Simulation summary

Q: What does r²SCAN give for hexagonal Ti2SiB2 (space group P63/mmc, #194)?
A: The formation energy is -0.89 eV/atom.

Task: estimate the HSE06 result for triclinic ReGa23B8N32 (space group P1, #1).
Answer: formation energy -0.48 eV/atom

Q: What does r²SCAN give for orthorhombic TiO5S (space group Pnma, #62)?
A: The formation energy is -2.20 eV/atom.
Experiment gives TiO5S (phase not stated) a formation enthalpy of -1637 kJ/mol, or -2.4238 eV/atom (298 K).

Q: What does r²SCAN give for trigonal AlCoFe2Ti2 (space group P3m1, #156)?
A: The formation energy is -0.38 eV/atom.

Task: estimate the r²SCAN result for cubic WMg3O6 (space group Ia-3, #206).
Answer: formation energy -2.74 eV/atom

Q: What does r²SCAN give for CaGe2 (space group P63mc)?
A: The formation energy is -0.56 eV/atom.

Task: estimate the r²SCANh result for TlLa16Ir15O48 (space group P-1).
Answer: formation energy -2.27 eV/atom

Q: What does HSEsol give for monoclinic Ti12Zr3PdPb16O48 (space group Pm, #6)?
A: The formation energy is -2.34 eV/atom.

Q: What does r²SCAN give for pyrochlore Ir2Ca2O7?
A: The formation energy is -1.79 eV/atom.

Task: estimate the r²SCAN+rVV10 result for tetragonal Sn2Al3LaSr2O12 (space group I41/acd, #142).
Answer: formation energy -3.03 eV/atom

Task: estimate the r²SCAN result for RbScHf2Se6 (space group P-31m).
Answer: formation energy -1.72 eV/atom

Task: estimate the vdW-DF-cx result for rhombohedral Sr2K2Te3 (space group R-3m, #166).
Answer: formation energy -1.36 eV/atom

Q: What does r²SCAN give for Bi4Nb10TcTeO36 (space group P-1)?
A: The formation energy is -2.38 eV/atom.

Q: What does r²SCAN give for Ni2IrPt (space group R-3m)?
A: The formation energy is -0.04 eV/atom.

Task: estimate the r²SCAN result for Ti12SiN16 (space group I-43m).
Answer: formation energy -1.71 eV/atom

Q: What does r²SCAN give for trigonal Zr16Te31 (space group P3m1, #156)?
A: The formation energy is -1.04 eV/atom.

Task: estimate the r²SCAN result for hexagonal V3Ba5O12F (space group P63/m, #176).
Answer: formation energy -3.23 eV/atom

Q: What does r²SCAN give for orthorhombic InTa4B4 (space group Immm, #71)?
A: The formation energy is -0.72 eV/atom.

Task: estimate the r²SCAN+rVV10 result for trigonal TcW18S35 (space group P3m1, #156).
Answer: formation energy -0.84 eV/atom

Q: What does r²SCAN give for rhombohedral Cu2PdLa4Si3HCl (space group R3m, #160)?
A: The formation energy is -0.98 eV/atom.

Q: What does PBEsol give for tetragonal AlSc (space group I-4m2, #119)?
A: The formation energy is -0.41 eV/atom.

Task: estimate the r²SCAN result for orthorhombic EuKF4 (space group Pnma, #62).
Answer: formation energy -3.70 eV/atom

Q: What does r²SCAN give for tetragonal GaNbIr2 (space group P4/nmm, #129)?
A: The formation energy is -0.37 eV/atom.

Task: estimate the r²SCAN result for BaNb2O6 (space group P-3).
Answer: formation energy -3.11 eV/atom

Q: What does r²SCAN give for orthorhombic Pt5Ni (space group Cmmm, #65)?
A: The formation energy is -0.07 eV/atom.

Q: What does r²SCAN+rVV10 give for trigonal Zr2InAsTe2 (space group P-3m1, #164)?
A: The formation energy is -0.96 eV/atom.

Q: What does r²SCAN give for hexagonal Pd3Y7 (space group P63mc, #186) (spin polarization neglected)?
A: The formation energy is -0.54 eV/atom.

Task: estimate the r²SCAN result for cubic Mn3Si (space group Fm-3m, #225).
Answer: formation energy -0.20 eV/atom
In experiments on it, the formation enthalpy is -110.5 kJ/mol, or -0.2863 eV/atom (cubic, 298 K).

Q: What does r²SCAN give for monoclinic ZrBeN2 (space group Cm, #8)?
A: The formation energy is -1.39 eV/atom.

Task: estimate the r²SCAN result for Na4CuCl5 (space group C2/m).
Answer: formation energy -1.77 eV/atom

Q: What does r²SCAN give for orthorhombic GaCuBaNa2Si3 (space group Pmn21, #31)?
A: The formation energy is -0.20 eV/atom.

Q: What does r²SCAN+rVV10 give for orthorhombic RhLaSe3 (space group Pnma, #62)?
A: The formation energy is -1.44 eV/atom.